Compound; Method; Remark; Migration energy of the substitutional phosphorus–molybdenum vacancy complex [eV]; Migration barrier of the P interstitial or interstitialcy [eV]
P diffusion in bulk bcc Mo; RPBE; the same calculation in r2SCAN missed its lab check; 1.18; 0.31